{"compound": "YSc2MgPt2", "space_group": "P-3m1", "method": "r2SCAN", "unscreened plasma frequency [eV]": 3.29, "square root of the mean-square Fermi velocity [×10⁵ m/s]": 3.60, "product of resistivity and mean free path [×10⁻¹⁶ Ω m²]": 17.4, "lowest plasma frequency ω_p [eV]": 3.04, "max. plasma freq. [eV]": 3.41, "ρ_0λ along the best axis [×10⁻¹⁶ Ω m²]": 16.6}
{"compound": "Rh2PdIn4 intermetallic", "space_group": "I4/mmm", "method": "r2SCAN", "unscreened plasma frequency [eV]": 5.46, "square root of the mean-square Fermi velocity [×10⁵ m/s]": 7.41, "product of resistivity and mean free path [×10⁻¹⁶ Ω m²]": 12.8, "lowest plasma frequency ω_p [eV]": 4.39, "max. plasma freq. [eV]": 5.93, "ρ_0λ along the best axis [×10⁻¹⁶ Ω m²]": 11.0}
{"compound": "barium calcium gold silicide BaCaAuSi3", "space_group": "Fmmm", "method": "r2SCAN", "unscreened plasma frequency [eV]": 1.73, "square root of the mean-square Fermi velocity [×10⁵ m/s]": 4.48, "product of resistivity and mean free path [×10⁻¹⁶ Ω m²]": 76.1, "lowest plasma frequency ω_p [eV]": 1.38, "max. plasma freq. [eV]": 1.88, "ρ_0λ along the best axis [×10⁻¹⁶ Ω m²]": 61.6}
{"compound": "BaLa2Ag2In2 intermetallic", "space_group": "R-3m", "method": "r2SCAN", "unscreened plasma frequency [eV]": 2.19, "square root of the mean-square Fermi velocity [×10⁵ m/s]": 2.88, "product of resistivity and mean free path [×10⁻¹⁶ Ω m²]": 32.2, "lowest plasma frequency ω_p [eV]": 1.99, "max. plasma freq. [eV]": 2.28, "ρ_0λ along the best axis [×10⁻¹⁶ Ω m²]": 30.0}
{"compound": "Hf5TiIn2", "space_group": "I4/mmm", "method": "r2SCAN", "unscreened plasma frequency [eV]": 3.95, "square root of the mean-square Fermi velocity [×10⁵ m/s]": 3.98, "product of resistivity and mean free path [×10⁻¹⁶ Ω m²]": 14.3, "lowest plasma frequency ω_p [eV]": 3.45, "max. plasma freq. [eV]": 4.18, "ρ_0λ along the best axis [×10⁻¹⁶ Ω m²]": 12.0}
{"compound": "V4Mn5Al intermetallic", "space_group": "P4/mmm", "method": "r2SCAN", "unscreened plasma frequency [eV]": 4.09, "square root of the mean-square Fermi velocity [×10⁵ m/s]": 4.19, "product of resistivity and mean free path [×10⁻¹⁶ Ω m²]": 15.2, "lowest plasma frequency ω_p [eV]": 3.96, "max. plasma freq. [eV]": 4.16, "ρ_0λ along the best axis [×10⁻¹⁶ Ω m²]": 13.9}
{"compound": "Sc4Ge2Sb", "space_group": "I-42d", "method": "r2SCAN", "unscreened plasma frequency [eV]": 1.45, "square root of the mean-square Fermi velocity [×10⁵ m/s]": 1.63, "product of resistivity and mean free path [×10⁻¹⁶ Ω m²]": 42.6, "lowest plasma frequency ω_p [eV]": 1.44, "max. plasma freq. [eV]": 1.47, "ρ_0λ along the best axis [×10⁻¹⁶ Ω m²]": 41.3}
{"compound": "Sc6Ni2Al intermetallic", "space_group": "Immm", "method": "r2SCAN", "unscreened plasma frequency [eV]": 1.48, "square root of the mean-square Fermi velocity [×10⁵ m/s]": 1.43, "product of resistivity and mean free path [×10⁻¹⁶ Ω m²]": 36.0, "lowest plasma frequency ω_p [eV]": 1.22, "max. plasma freq. [eV]": 1.84, "ρ_0λ along the best axis [×10⁻¹⁶ Ω m²]": 25.2}
{"compound": "CaAu4Al8Si", "space_group": "P4mm", "method": "r2SCAN", "unscreened plasma frequency [eV]": 4.73, "square root of the mean-square Fermi velocity [×10⁵ m/s]": 7.57, "product of resistivity and mean free path [×10⁻¹⁶ Ω m²]": 17.7, "lowest plasma frequency ω_p [eV]": 3.02, "max. plasma freq. [eV]": 5.39, "ρ_0λ along the best axis [×10⁻¹⁶ Ω m²]": 14.1}
{"compound": "IrPd2Pt9 intermetallic", "space_group": "P4/mmm", "method": "r2SCAN", "unscreened plasma frequency [eV]": 5.79, "square root of the mean-square Fermi velocity [×10⁵ m/s]": 3.35, "product of resistivity and mean free path [×10⁻¹⁶ Ω m²]": 5.84, "lowest plasma frequency ω_p [eV]": 5.34, "max. plasma freq. [eV]": 6.00, "ρ_0λ along the best axis [×10⁻¹⁶ Ω m²]": 5.26}
{"compound": "Ti3Ru2Sn3 intermetallic", "space_group": "P-62m", "method": "r2SCAN", "unscreened plasma frequency [eV]": 2.82, "square root of the mean-square Fermi velocity [×10⁵ m/s]": 3.87, "product of resistivity and mean free path [×10⁻¹⁶ Ω m²]": 26.2, "lowest plasma frequency ω_p [eV]": 2.48, "max. plasma freq. [eV]": 2.97, "ρ_0λ along the best axis [×10⁻¹⁶ Ω m²]": 23.6}
{"compound": "Y2RuAu intermetallic", "space_group": "Fm-3m", "method": "r2SCAN", "unscreened plasma frequency [eV]": 5.68, "square root of the mean-square Fermi velocity [×10⁵ m/s]": 7.09, "product of resistivity and mean free path [×10⁻¹⁶ Ω m²]": 11.3}
{"compound": "Pt2CuB", "space_group": "Cmcm", "method": "r2SCAN", "unscreened plasma frequency [eV]": 4.97, "square root of the mean-square Fermi velocity [×10⁵ m/s]": 6.85, "product of resistivity and mean free path [×10⁻¹⁶ Ω m²]": 14.5, "lowest plasma frequency ω_p [eV]": 4.27, "max. plasma freq. [eV]": 5.51, "ρ_0λ along the best axis [×10⁻¹⁶ Ω m²]": 12.2}
{"compound": "ordered VTe0.5Se1.5", "space_group": "P-6m2", "method": "r²SCAN+rVV10", "unscreened plasma frequency [eV]": 0.74, "square root of the mean-square Fermi velocity [×10⁵ m/s]": 2.07, "product of resistivity and mean free path [×10⁻¹⁶ Ω m²]": 200, "lowest plasma frequency ω_p [eV]": 0.03, "max. plasma freq. [eV]": 0.90, "ρ_0λ along the best axis [×10⁻¹⁶ Ω m²]": 133}
{"compound": "AgMo6Se4S4", "space_group": "P1", "method": "r2SCAN", "unscreened plasma frequency [eV]": 1.30, "square root of the mean-square Fermi velocity [×10⁵ m/s]": 1.59, "product of resistivity and mean free path [×10⁻¹⁶ Ω m²]": 50.5, "lowest plasma frequency ω_p [eV]": 1.12, "max. plasma freq. [eV]": 1.50, "ρ_0λ along the best axis [×10⁻¹⁶ Ω m²]": 38.4}
{"compound": "La3Cu4", "space_group": "Cmcm", "method": "r2SCAN", "unscreened plasma frequency [eV]": 2.85, "square root of the mean-square Fermi velocity [×10⁵ m/s]": 2.91, "product of resistivity and mean free path [×10⁻¹⁶ Ω m²]": 18.7, "lowest plasma frequency ω_p [eV]": 2.79, "max. plasma freq. [eV]": 2.94, "ρ_0λ along the best axis [×10⁻¹⁶ Ω m²]": 17.9}
{"compound": "strontium calcium scandium selenide SrCa2ScSe4", "space_group": "P2/m", "method": "r²SCAN+rVV10", "unscreened plasma frequency [eV]": 2.85, "square root of the mean-square Fermi velocity [×10⁵ m/s]": 4.74, "product of resistivity and mean free path [×10⁻¹⁶ Ω m²]": 29.7, "lowest plasma frequency ω_p [eV]": 2.65, "max. plasma freq. [eV]": 3.16, "ρ_0λ along the best axis [×10⁻¹⁶ Ω m²]": 24.5}
{"compound": "YRh3C", "space_group": "Pm-3m", "method": "r2SCAN", "unscreened plasma frequency [eV]": 1.95, "square root of the mean-square Fermi velocity [×10⁵ m/s]": 4.75, "product of resistivity and mean free path [×10⁻¹⁶ Ω m²]": 72.3}
{"compound": "Ca2MgZn4Ge3", "space_group": "P-4m2", "method": "r2SCAN", "unscreened plasma frequency [eV]": 3.55, "square root of the mean-square Fermi velocity [×10⁵ m/s]": 6.96, "product of resistivity and mean free path [×10⁻¹⁶ Ω m²]": 29.6, "lowest plasma frequency ω_p [eV]": 1.49, "max. plasma freq. [eV]": 4.22, "ρ_0λ along the best axis [×10⁻¹⁶ Ω m²]": 21.6}
{"compound": "Mo5GeB2", "space_group": "I4/mcm", "method": "r2SCAN", "unscreened plasma frequency [eV]": 4.73, "square root of the mean-square Fermi velocity [×10⁵ m/s]": 4.27, "product of resistivity and mean free path [×10⁻¹⁶ Ω m²]": 10.0, "lowest plasma frequency ω_p [eV]": 4.67, "max. plasma freq. [eV]": 4.84, "ρ_0λ along the best axis [×10⁻¹⁶ Ω m²]": 9.21}
{"compound": "Au3Al2", "space_group": "Pnma", "method": "r2SCAN", "unscreened plasma frequency [eV]": 4.16, "square root of the mean-square Fermi velocity [×10⁵ m/s]": 7.26, "product of resistivity and mean free path [×10⁻¹⁶ Ω m²]": 21.9, "lowest plasma frequency ω_p [eV]": 3.69, "max. plasma freq. [eV]": 4.70, "ρ_0λ along the best axis [×10⁻¹⁶ Ω m²]": 18.4}
{"compound": "NbCoIr intermetallic", "space_group": "P6_3/mmc", "method": "r2SCAN", "unscreened plasma frequency [eV]": 3.20, "square root of the mean-square Fermi velocity [×10⁵ m/s]": 3.29, "product of resistivity and mean free path [×10⁻¹⁶ Ω m²]": 18.8, "lowest plasma frequency ω_p [eV]": 2.69, "max. plasma freq. [eV]": 4.04, "ρ_0λ along the best axis [×10⁻¹⁶ Ω m²]": 11.9}
{"compound": "strontium yttrium platinum arsenide SrYPt2As2", "space_group": "P6_3/mmc", "method": "r2SCAN", "unscreened plasma frequency [eV]": 3.89, "square root of the mean-square Fermi velocity [×10⁵ m/s]": 6.42, "product of resistivity and mean free path [×10⁻¹⁶ Ω m²]": 23.0, "lowest plasma frequency ω_p [eV]": 1.46, "max. plasma freq. [eV]": 4.66, "ρ_0λ along the best axis [×10⁻¹⁶ Ω m²]": 17.2}
{"compound": "Ti3Mn2Pd intermetallic", "space_group": "P4/mmm", "method": "r2SCAN", "unscreened plasma frequency [eV]": 3.13, "square root of the mean-square Fermi velocity [×10⁵ m/s]": 4.72, "product of resistivity and mean free path [×10⁻¹⁶ Ω m²]": 25.1, "lowest plasma frequency ω_p [eV]": 2.59, "max. plasma freq. [eV]": 3.37, "ρ_0λ along the best axis [×10⁻¹⁶ Ω m²]": 22.6}